r2SCAN run on AlNbO3 (space group P21) finished: enthalpy of formation = -2.9 eV per atom
HSE06 run on triclinic Ca2CoMnSi2O10 (space group P-1) finished: calculated min. direct gap = 2.03 eV
r2SCAN run on monoclinic MoSb2O8 (space group P2/c) finished: magnetization M = 0.0 Bohr magnetons per atom
r2SCAN+rVV10 run on tetragonal Tl4PbTe3 (space group I4/mcm), H interstitial finished: change in cell volume induced by one extra hydrogen atom = 16.9 Å³, ΔM_tot of the cell on adding one H atom = 0.00 μB